DFT results

formula, space group, system, theory, remark, result
Si (silicon), Fd-3m, "γ-line for a rigid shift of 1/2[1-10] on the (111) plane, shuffle set, p = 2×10²⁰ cm⁻³", HSE06 on r²SCAN geometries, not checked against measurements; the cell has little or no gap, "unstable stacking-fault energy, relaxed only along the normal 1890 mJ/m²"
CuAu, P4/mmm, slip by 1/2[1-10] on (111), LDA on r²SCAN geometries, not checked against measurements, "unstable stacking-fault energy, relaxed only along the normal 573 mJ/m²"
Ru-Ga compound RuGa, Pm-3m, γ-line for a rigid shift of 1/2[11-1] on the (112) plane, RPBE on r²SCAN geometries, not checked against measurements, "unstable stacking-fault energy, relaxed only along the normal 789 mJ/m²; generalized stacking fault energy (GSFE) at the end of the slip path, relaxed only normal to the fault plane 788 mJ/m²"
W, Im-3m, "slip by 1/2[1-11] on (110), under 2% compressive biaxial strain in the plane", PBEsol on r²SCAN geometries, not checked against measurements, "unstable stacking-fault energy, relaxed only along the normal 1751 mJ/m²"
InN (indium(III) nitride), P6_3mc, "γ-line for a rigid shift of 1/3[-12-10] on the (10-10) plane, glide-plane interlayer distance 2.04 Å, biaxially compressed by 2% parallel to the slip plane", LDA on r²SCAN geometries, not checked against measurements, "unstable stacking-fault energy, relaxed only along the normal 1270 mJ/m²"
AuAl2 (purple gold), Fm-3m, "γ-line for a rigid shift of 1/2[1-10] on the (111) plane, slip between the closely spaced atomic planes, d = 0.87 Å", r2SCAN, not checked against measurements, "unstable stacking-fault energy, relaxed only along the normal 2106 mJ/m²; position of the unstable stacking fault as a fraction of the slip vector (normal relaxation only) 0.47; peak restoring shear stress from the GSFE curve, normal-only relaxation 21.32 GPa"
Re (rhenium), P6_3/mmc, "γ-line for a rigid shift of 1/3[-12-10] on the (10-10) plane, biaxially compressed by 2% in the plane", RPBE on r²SCAN geometries, not checked against measurements, "unstable stacking-fault energy, relaxed only along the normal 710 mJ/m²"
Au (gold), Fm-3m, "γ-line for a rigid shift of 1/6[11-2] on the (111) plane, biaxially compressed by 2% in the plane", r2SCAN, not checked against measurements, "unstable stacking-fault energy, relaxed only along the normal 36.4 mJ/m²; position of the unstable stacking fault as a fraction of the slip vector (normal relaxation only) 0.5; peak restoring shear stress from the GSFE curve, normal-only relaxation 0.71 GPa; generalized stacking fault energy (GSFE) at the end of the slip path, relaxed only normal to the fault plane 10.3 mJ/m²"
InSb, F-43m, "slip by 1/2[1-10] on (111), in the shuffle set, under 3% compressive strain along the plane's normal, counting the work against that constant stress", LDA on r²SCAN geometries, not checked against measurements, "unstable stacking-fault energy, relaxed only along the normal 624 mJ/m²"
Ag, Fm-3m, "slip by 1/6[11-2] on (111), under 2% tensile biaxial strain in the plane", r2SCAN, not checked against measurements, "unstable stacking-fault energy, relaxed only along the normal 118 mJ/m²; position of the unstable stacking fault as a fraction of the slip vector (normal relaxation only) 0.52; peak restoring shear stress from the GSFE curve, normal-only relaxation 2.12 GPa; generalized stacking fault energy (GSFE) at the end of the slip path, relaxed only normal to the fault plane 19.2 mJ/m²"
TiSi (titanium monosilicide), Pnma, "slip along [010] on the (101) plane, 1.02 Å separation of the atomic planes across the slip cut, lattice constants a > c > b", PBEsol on r²SCAN geometries, not checked against measurements, "γ_usf, relaxed parallel as well as perpendicular to the slip plane 2013 mJ/m²"
MoSi2, I4/mmm, "slip by [100] on (013), between atomic planes 2.00 Å apart", r2SCAN, not checked against measurements, "unstable stacking-fault energy, relaxed only along the normal 3156 mJ/m²; position of the unstable stacking fault as a fraction of the slip vector (normal relaxation only) 0.5; peak restoring shear stress from the GSFE curve, normal-only relaxation 29.70 GPa"
In (indium), I4/mmm, γ-line for a rigid shift of 1/2[11-1] on the (011) plane, r2SCAN, not checked against measurements, "unstable stacking-fault energy, relaxed only along the normal 47.6 mJ/m²; position of the unstable stacking fault as a fraction of the slip vector (normal relaxation only) 0.4; peak restoring shear stress from the GSFE curve, normal-only relaxation 0.60 GPa"
InP, P63mc, "slip by 1/3[-12-10] on (10-10), between atomic planes 1.20 Å apart, between its closer planes", PBEsol on r²SCAN geometries, not checked against measurements, "unstable stacking-fault energy, relaxed only along the normal 1636 mJ/m²"
PdSi (palladium monosilicide), Pnma, "slip along [010] on the (101) plane, interplanar spacing at the slip plane 1.55 Å, lattice parameters b < a < c", PBEsol on r²SCAN geometries, not checked against measurements, "γ_usf, relaxed parallel as well as perpendicular to the slip plane 1016 mJ/m²"
AlSb (aluminum antimonide), F-43m, "γ-line for a rigid shift of 1/2[1-10] on the (111) plane, slip between the closely spaced atomic planes (glide set)", PBEsol on r²SCAN geometries, not checked against measurements, "γ_usf, relaxed parallel as well as perpendicular to the slip plane 1097 mJ/m²"